First-principles data

formula  space group  system  method  remark  magnetization M [Bohr magnetons per atom]
V6Fe7  R-3m  (10-11) surface, 11.8 Å film  r2SCAN+rVV10  doubtful  1.01
BaNiO2  P3_121, no. 152  -  HSE  -  0.50
(11$\bar{2}$0)-oriented CeGa$_{2}$ surface  #191  slab thickness = 6.3 Å  HSE  -  0.45
(001)-oriented CuMn$_{4}$S$_{8}$ surface  #216  slab thickness = 13.8 Å  r²SCAN  not the ground state  1.00
CaIrP  -  slab cut parallel to the (100) plane, thickness t ≈ 8 Å (ordered-cell indices), Ba substitution at the outermost Ca sites  GGA-PBEsol  -  0.01
Ir$_{4}$Mn  #87  -  WC  not the ground state  0.52
Ni$_{4}$Pd  -  slab cut parallel to the (110) plane, ~8 Å slab cut parallel to {210} of the cubic parent structure, with Co occupying the outermost Ni sites  GGA-PBEsol  -  0.88
Eu2PI  R-3m  (11-20) surface, 8.5 Å film  HISS  -  3.50